{"formula": "tetragonal Ta2MnNi6Ga3", "sg": "I4/mmm", "xc": "r2SCAN", "volume per atom [Å³/atom]": 13}